DFT results

We ran ωB97M(2)//PBE0-D3(BJ) on the gas-phase reaction ZnH(iPr) → ZnH2 + propene (remark: not checked against measurements) and found that its ΔH(298 K) of reaction is 86.3 kJ/mol.
When the gas-phase reaction Sn(NEtMe)4 → Sn(NHMe)(NEtMe)3 + C2H4 is calculated with ωB97M-V//PBE0-D3(BJ) (remark: not checked against measurements), the ΔH(298 K) of reaction is 83.0 kJ/mol, the Gibbs free energy of reaction at 298 K and 1 bar is 31 kJ/mol, the Gibbs free energy of reaction at 500 K and 1 bar is -5 kJ/mol and the Gibbs free energy of reaction at 700 K and 1 bar is -40 kJ/mol.
We ran r2SCAN-D4//ωB97X-D3(BJ) on the gas-phase abstraction Ru(chd)(CO)3 + CH3 → Ru(cyclo[CH2CHCHCHCHCH])(CO)3 + CH4 (chd: 1,3-cyclohexadiene) (remark: the same calculation in ωB97M-V missed its lab check on transition metals' reaction enthalpies) and found that its molar reaction enthalpy ΔrH at T = 298 K is -74.8 kJ/mol.
We ran ωB97M-V//ωB97X-D3(BJ) on the gas-phase ligand exchange SiH(CH3)3 + SiH2Cl2 → SiHCl(CH3)2 + SiH2ClCH3 (remark: not checked against measurements) and found that its molar reaction enthalpy ΔrH at T = 298 K is -20.7 kJ/mol, its molar Gibbs energy change on reaction at 100 °C and a pressure of 1 bar is -26.2 kJ/mol, its molar Gibbs energy change on reaction at 200 °C and a pressure of 1 bar is -27.7 kJ/mol, its molar Gibbs energy change on reaction at 300 °C and a pressure of 1 bar is -29.3 kJ/mol and its molar Gibbs energy change on reaction at 400 °C and a pressure of 1 bar is -30.8 kJ/mol.
We ran r2SCAN+rVV10//PBE0-D3(BJ) on the gas-phase reaction Sc(Me-amd)3 → Sc(CH3NC(CH2)NCH3)(Me-amd) + HMe-amd (HMe-amd: N,N'-dimethylacetamidine, Me-amd: N,N'-dimethylacetamidinate) (remark: not checked against measurements) and found that its enthalpy change for the reaction at 298 K is 265.4 kJ/mol.
When the gas-phase abstraction Ni(acac)2 + CH3 → Ni(CH3C(O)CHC(CH2)O)(acac) + CH4 (acac: acetylacetonate) is calculated with ωB97M-V//ωB97X-D3(BJ) (remark: this method missed its lab check on transition metals' reaction enthalpies; a ground state's spin is unsure), the molar reaction enthalpy ΔrH at T = 298 K is -44.8 kJ/mol, the molar Gibbs energy change on reaction at 100 °C and a pressure of 1 bar is -41.4 kJ/mol, the molar Gibbs energy change on reaction at 200 °C and a pressure of 1 bar is -40.6 kJ/mol, the molar Gibbs energy change on reaction at 300 °C and a pressure of 1 bar is -39.6 kJ/mol and the molar Gibbs energy change on reaction at 400 °C and a pressure of 1 bar is -38.7 kJ/mol.
We ran r2SCAN+rVV10//PBE0-D3(BJ) on the gas-phase reaction PhEt → cyclo[C(CHCH3)CHCHCHCHCH] + H (PhEt: ethylbenzene) (remark: not checked against measurements) and found that its enthalpy change for the reaction at 298 K is 339.0 kJ/mol.
When the gas-phase reaction MoCpEt(CO)3 + NH3 → MoEt(NH2)(CO)3 + CpH is calculated with r2SCAN-D4//PBE0-D3(BJ) (remark: not checked against measurements), the ΔH(298 K) of reaction is 169.4 kJ/mol.
When the gas-phase reaction CH3CH(CH3)NCH2 → CH3CHCH2 + CH2NH is calculated with PBE0-D3(BJ) (remark: not checked against measurements), the enthalpy change for the reaction at 298 K is 103.3 kJ/mol and the reaction entropy at 298 K and 1 bar is 172 J/(mol K).
When the gas-phase reaction MoH2(EtCp)2 → MoH(EtCp)2 + H is calculated with PBE0-D3(BJ) (remark: not checked against measurements), the enthalpy change for the reaction at 298 K is 268.5 kJ/mol and the reaction entropy at 298 K and 1 bar is 118 J/(mol K).
We ran CCSD(T)//PBE0-D3(BJ) on the gas-phase reaction Zn(C2H5)F → ZnHF + C2H4 (remark: not checked against measurements) and found that its enthalpy change for the reaction at 298 K is 111.4 kJ/mol.
We ran optB88-vdW//PBE0-D3(BJ) on the gas-phase reaction WOI → WI + O (remark: not checked against measurements) and found that its enthalpy change for the reaction at 298 K is 765.3 kJ/mol.
When the gas-phase ligand exchange WF6 + TiCl4 → WClF5 + TiCl3F is calculated with CCSD(T)//ωB97X-D3(BJ) (remark: not checked against measurements), the molar reaction enthalpy ΔrH at T = 298 K is 21.6 kJ/mol.
When the gas-phase oxidative addition IrCp + SiH2Cl2 → IrH(SiHCl2)Cp is calculated with ωB97M-V//ωB97X-D3(BJ) (remark: this method missed its lab check on transition metals' reaction enthalpies; strong spin-orbit coupling is left out), the molar reaction enthalpy ΔrH at T = 298 K is -354.9 kJ/mol, the molar Gibbs energy change on reaction at 100 °C and a pressure of 1 bar is -282.0 kJ/mol, the molar Gibbs energy change on reaction at 200 °C and a pressure of 1 bar is -262.1 kJ/mol, the molar Gibbs energy change on reaction at 300 °C and a pressure of 1 bar is -242.4 kJ/mol and the molar Gibbs energy change on reaction at 400 °C and a pressure of 1 bar is -222.7 kJ/mol.
When the gas-phase reaction HfCl3(NHEt) → HfCl3(NH2) + C2H4 is calculated with r2SCAN-D4//PBE0-D3(BJ) (remark: not checked against measurements), the ΔH(298 K) of reaction is 77.9 kJ/mol.
We ran ωB97M-V//PBE0-D3(BJ) on the gas-phase reaction Ga(NEtMe)3 + NH3 → Ga(NH2)(NEtMe)2 + HNEtMe (remark: not checked against measurements) and found that its ΔH(298 K) of reaction is -4.5 kJ/mol, its Gibbs free energy of reaction at 298 K and 1 bar is -18 kJ/mol, its Gibbs free energy of reaction at 500 K and 1 bar is -28 kJ/mol and its Gibbs free energy of reaction at 700 K and 1 bar is -39 kJ/mol.
When the gas-phase oxidative addition Rh(EtCp) + H2 → RhH2(EtCp) is calculated with PW6B95-D3(BJ)//ωB97X-D3(BJ) (remark: the same calculation in ωB97M-V missed its lab check on transition metals' reaction enthalpies), the molar reaction enthalpy ΔrH at T = 298 K is -111.0 kJ/mol.
When the gas-phase reaction Cu(acac)2 + H2O → Cu(OH)(acac) + Hacac (acac: acetylacetonato) is calculated with ωB97M-V//PBE0-D3(BJ) (remark: not checked against measurements), the ΔH(298 K) of reaction is 103.5 kJ/mol, the Gibbs free energy of reaction at 298 K and 1 bar is 86 kJ/mol, the Gibbs free energy of reaction at 500 K and 1 bar is 73 kJ/mol and the Gibbs free energy of reaction at 700 K and 1 bar is 60 kJ/mol.
When the vapor-phase conversion of SiH2I2 and OH into SiHI2 and H2O by an abstraction mechanism is calculated with ωB97M-V//ωB97X-D3(BJ), the molar reaction enthalpy ΔrH at T = 298 K is -122.9 kJ/mol, the molar Gibbs energy change on reaction at 100 °C and a pressure of 1 bar is -128.2 kJ/mol, the molar Gibbs energy change on reaction at 200 °C and a pressure of 1 bar is -129.5 kJ/mol, the molar Gibbs energy change on reaction at 300 °C and a pressure of 1 bar is -130.7 kJ/mol and the molar Gibbs energy change on reaction at 400 °C and a pressure of 1 bar is -131.9 kJ/mol.
We ran PBE0-D3(BJ) on the gas-phase reaction Sn(iBu)4 → SnH(iBu)3 + Me2C=CH2 (remark: not checked against measurements) and found that its ΔH(298 K) of reaction is 99.9 kJ/mol and its reaction entropy at 298 K and 1 bar is 184 J/(mol K).
We ran ωB97M-V//ωB97X-D3(BJ) on the insertion reaction SiHCl3 + SiF2 → SiHCl2SiClF2 in the gas phase and found that its molar reaction enthalpy ΔrH at T = 298 K is -109.5 kJ/mol, its molar Gibbs energy change on reaction at 100 °C and a pressure of 1 bar is -49.0 kJ/mol, its molar Gibbs energy change on reaction at 200 °C and a pressure of 1 bar is -32.0 kJ/mol, its molar Gibbs energy change on reaction at 300 °C and a pressure of 1 bar is -15.0 kJ/mol and its molar Gibbs energy change on reaction at 400 °C and a pressure of 1 bar is 1.9 kJ/mol.
When the gas-phase ligand exchange SiH3N(CH3)2 + Al(N(CH3)2)3 → SiH2(N(CH3)2)2 + AlH(N(CH3)2)2 is calculated with PW6B95-D3(BJ)//ωB97X-D3(BJ) (remark: not checked against measurements), the molar reaction enthalpy ΔrH at T = 298 K is 7.1 kJ/mol.
When the gas-phase reaction Si5H12 + NH3 → Si(SiH3)3(NH2) + SiH4 is calculated with PBE0-D3(BJ) (remark: not checked against measurements), the ΔH(298 K) of reaction is 1.0 kJ/mol and the reaction entropy at 298 K and 1 bar is 11 J/(mol K).
We ran CCSD(T)//ωB97X-D3(BJ) on the insertion reaction SiH2I2 + SiH2 → SiH3SiHI2 in the gas phase and found that its molar reaction enthalpy ΔrH at T = 298 K is -233.4 kJ/mol.
We ran PBE0-D3(BJ) on the gas-phase reaction SiH3Br → SiH2Br + H (remark: not checked against measurements) and found that its enthalpy change for the reaction at 298 K is 360.2 kJ/mol and its reaction entropy at 298 K and 1 bar is 126 J/(mol K).
We ran ωB97M(2)//PBE0-D3(BJ) on the gas-phase reaction WF6 + NH3 → WF5(NH2) + HF (remark: not checked against measurements) and found that its ΔH(298 K) of reaction is 42.9 kJ/mol.
When the gas-phase reaction SiCl(CH3)3 + Si(OH)(NH2)3 → Si(CH3)3(OSi(NH2)3) + HCl (second reactant: a molecular model of a silanol on nitride; surface modeled: silicon nitride) is calculated with PW6B95-D3(BJ)//ωB97X-D3(BJ) (remark: not checked against measurements), the molar reaction enthalpy ΔrH at T = 298 K is -13.7 kJ/mol.
We ran r2SCAN-D4//PBE0-D3(BJ) on the gas-phase reaction SiH2Cl2 + H2O → SiHCl2(OH) + H2 and found that its ΔH(298 K) of reaction is -105.2 kJ/mol.
When the gas-phase abstraction TiCpCl3 + SiH3 → TiCpCl2 + SiH3Cl is calculated with CCSD(T)//ωB97X-D3(BJ) (remark: the same calculation in ωB97M-V missed its lab check on transition metals' reaction enthalpies), the molar reaction enthalpy ΔrH at T = 298 K is -99.2 kJ/mol.
When the gas-phase reaction HfH4 + H2O → HfH3(OH) + H2 is calculated with r2SCAN-D4//PBE0-D3(BJ) (remark: not checked against measurements), the ΔH(298 K) of reaction is -216.1 kJ/mol.
We ran CCSD(T)//PBE0-D3(BJ) on the gas-phase reaction MgCp2 + NH3 → MgCp(NH2) + CpH (remark: not checked against measurements) and found that its ΔH(298 K) of reaction is 94.3 kJ/mol.
We ran CCSD(T)//ωB97X-D3(BJ) on the bimolecular gas-phase addition step H2 + MoO2F2 → Mo(OH)2F2 (remark: not checked against measurements) and found that its molar reaction enthalpy ΔrH at T = 298 K is 83.8 kJ/mol.